CaMgSbI in R-3m | r2SCAN+rVV10 | energy of formation -1.2 eV per atom
CaEuBi in I4/mmm | r2SCAN+rVV10 | energy of formation -1.0 eV per atom
rhodium trifluoride (RhF3) in R-3c | DFT (r2SCAN) | energy of formation -1.8 eV per atom [experimental value: formation enthalpy = -143.6 kcal/mol, or -1.557 eV/atom (298 K)]
PdCu3Au4 in P4/mmm | DFT (r2SCAN) | energy of formation -0.1 eV per atom
La2FePtN in P4/mmm | DFT (r2SCAN) | energy of formation -1.0 eV per atom
YBiTe in P4/nmm | r2SCAN+rVV10 | energy of formation -1.2 eV per atom
Rh4Pt in Immm | DFT (r2SCAN) | energy of formation 0.0 eV per atom
Fe5SiB2 in I4/mcm | DFT (r2SCAN) | energy of formation -0.3 eV per atom